First-principles data

According to r²SCAN+rVV10, Th3Bi2N2 (thorium bismuth nitride) (C2/m, no. 12) has a Bi 6p electron count per atom (filled states) of 3.6, a normalized first moment of the occupied Bi 6p projected density of states about E_F of -2.09 eV, a N 2p electron count per atom (filled states) of 3.8 and a normalized first moment of the occupied N 2p projected density of states about E_F of -3.64 eV.
According to r²SCAN+rVV10, K3CePr2Se6 (C2/m) has a Se 4p electron count per atom (filled states) of 4.9 and a barycentre of the filled part of the Se 4p band referenced to the valence band edge E_v of -2.67 eV.
According to r2SCAN meta-GGA, B4O13Sr7 (C2/c, no. 15) has a B 2p electron count per atom (filled states) of 1.0, a barycentre of the filled part of the B 2p band referenced to the valence band edge E_v of -3.98 eV, an O 2p electron count per atom (filled states) of 5.1 and a barycentre of the filled part of the O 2p band referenced to the valence band edge E_v of -2.10 eV.
At the r²SCAN+rVV10 level, C4H8MgN2O8S (P-1, no. 2) shows a N 2p electron count per atom (filled states) of 3.6, a barycentre of the filled part of the N 2p band referenced to the valence band edge E_v of -3.45 eV, a H 1s electron count per atom (filled states) of 0.4, a barycentre of the filled part of the H 1s band referenced to the valence band edge E_v of -6.64 eV, a C 2p electron count per atom (filled states) of 2.2 and a barycentre of the filled part of the C 2p band referenced to the valence band edge E_v of -5.54 eV.